ωB97M-V//ωB97X-D3(BJ) run on gaseous Hf(NCO), name: (isocyanato)hafnium finished: ground-state spin multiplicity = 2
ωB97X-D3(BJ) run on gaseous CFBr3⁺, doublet, rearranged, cation of: tribromofluoromethane finished: lowest Hirshfeld spin population on one Br atom = 0.00, highest Hirshfeld spin population on one Br atom = 0.49
RPBE//rev-vdW-DF2 run on adlayer of Cp on Ni-terminated δ-Ni2Si(100) (axes b < a < c), 1.05 nm² cell (remark: not checked against measurements; at best metastable in rev-vdW-DF2; a forced packing, past saturation) finished: mean formation energy per adsorbate (4.8 per nm², against CH4(g) and H2(g)) = 7.62 eV
B2GP-PLYP-D3(BJ)//ωB97X-D3(BJ) run on the gas-phase dissociative electron attachment e⁻ + Si(SiH3) → Si + SiH3⁻ (remark: not checked against measurements) finished: thermochemical threshold energy at 0 K = 1.21 eV
transition-state theory on HSE06-D3(BJ)//r²SCAN+rVV10 run on methylated a-SiO2 (SiOCH model) with 2.8 Si-CH3 and 1.4 OH per nm², reaction O-H* + Ru(EtCp)2 → O-Ru(EtCp)* + EtCpH (Ru(EtCp)2 = bis(ethylcyclopentadienyl)ruthenium) at a full inhibitor layer of methanesulfonic acid (bound by MeSO3H + OH* → CH3SO3* + H2O; 0.7 per nm²), 1.45 nm² cell, gas at 10 Pa (remark: not checked against measurements; one patch of a glass that a learned potential made; the slab may have a lower form; with estimated vibrations) finished: Arrhenius activation energy of the reaction from the adsorbed state (250 °C) = 2.51 eV, log10 of the rate constant of the reaction from the adsorbed state in s⁻¹ (250 °C) = -11.0, log10 of the reverse rate constant in s⁻¹ (250 °C) = 7.8, Arrhenius activation energy of desorption of the gaseous product (250 °C) = 1.12 eV, log10 of the rate constant of desorption of the gaseous product in s⁻¹ (250 °C) = 8.4, log10 of the reaction probability per collision (250 °C) = -23.0
one-shot HSE06 on r²SCAN+rVV10 orbitals and geometries run on a free-standing (01-12) film of 8 cation layers cut from α (corundum, R-3c) Al2O3, indexed on a 4.8 × 4.8 × 13.0 Å cell, with 1 HCl taken up on each face per 24 Å² cell (remark: this method missed its lab check; sensitive to the arrangement of H; the k-mesh can miss a band edge) finished: ionisation energy (from the bulk band edge, mean of both faces) = 9.92 eV
r²SCAN-D4//PBE0-D3(BJ) run on gas-phase reaction SiMe3(NC4H8) + HF → SiMe3F + pyrrolidine, NC4H8: pyrrolidino (remark: not checked against measurements; the barrier from the reactants' complex may be much higher) finished: activation enthalpy at 298 K (one step, from separated reactants) = -0.2 kJ/mol
DFT (PBEsol) run on O vacancy in a stack of monoclinic HfO2(010) sandwiched between TiN(001) electrodes, 2.0 Å from the electrode's outer plane at interface 1, at a site bonded to 3 Hf + 1 Ti, 9.4×10¹³ per cm² (remark: one site in one model; only its sign was checked against measurements) finished: shift of the electron barrier (positive if the effective work function rises) = -0.08 eV
BEEF-vdW on rescaled rev-vdW-DF2 geometries run on substitutional Sn at a site 4.4 Å below the Ir(111) surface (remark: the same calculation in rev-vdW-DF2 missed its lab check on pure metals) finished: substitution energy (Sn taken from solid α-Sn, Ir returned to solid Ir) = 0.70 eV
TASK run on oxygen vacancy (V_O) in the vicinity of the Al2O3/GaN(0001) interface, 1.1 Å into the amorphous Al2O3 from interface 1, the Ga face, (0001), of GaN against Al2O3, at a site bonded to 2 Al + 1 Ga (remark: one site in one model; shallow levels aren't counted; includes a wider rearrangement of the stack; a lower structure may be missing) finished: stable charge with the Fermi level at the VBM of GaN = 2 e, stable charge with the Fermi level at the CBM of GaN = 0.00 e
r²SCAN+rVV10//rev-vdW-DF2 run on surface reaction CH3C(C)CC(CH3)CHO_ads → CH3C(C)CC(CH3)CO_ads + H_ads on single-crystal Ru(10-11) (remark: not checked against measurements) finished: reaction energy (each species adsorbed separately) = -0.56 eV
HSE06 hybrid DFT run on ZrPtSi (space group Pnma, No. 62), r2SCAN structure, axes b < a < c (remark: its Fermi surface is small, so slight doping could change this greatly) finished: product ρλ of resistivity and mean free path (constant mean free path, along a) = 208 ×10⁻¹⁶ Ω m², product ρλ of resistivity and mean free path (constant mean free path, along b) = 107 ×10⁻¹⁶ Ω m², product ρλ of resistivity and mean free path (constant mean free path, along c) = 201 ×10⁻¹⁶ Ω m², product ρλ of resistivity and mean free path (constant mean free path, from the conductivity's mean over directions) = 157 ×10⁻¹⁶ Ω m²